| Formula | Space group | Method | Remark | Bulk modulus [GPa] | expt. |
|---|---|---|---|---|---|
| Ti2CoCu | I4/mmm | PET-OMat-S (machine-learned potential) | - | 129 | - |
| BaYLiSSe2 | Cmcm | SevenNet-l3i5+D3(BJ) (machine-learned potential) | - | 48 | - |
| Co2PtCu | P4mm, No. 99 | DFT (PBEsol) | - | 225 | - |
| C8H4N2Se2 | P2_1/c, No. 14 | rVV10 | - | 15 | - |
| MnS | Fm-3m, No. 225 | r2SCAN meta-GGA | not the ground state | 78 | bulk modulus 72 GPa (alabandite, powder, isothermal, static compression) |
| PdCu4 | Immm, No. 71 | r2SCAN meta-GGA | - | 167 | - |
| ScAgNiGa | P-6m2, No. 187 | PET-OMat-S (machine-learned potential) | - | 103 | - |
| TiRuPd2Si5 | P3m1, No. 156 | PET-OMat-S (machine-learned potential) | - | 147 | - |